Crystal; Space group; System; Method; Calculated energy gap between occupied and unoccupied states [eV]
Hg3Zn4Te7; Cm; Cu_{Zn} (site 4 of 4), 1 in 12; DFT-PBEsol; 0.000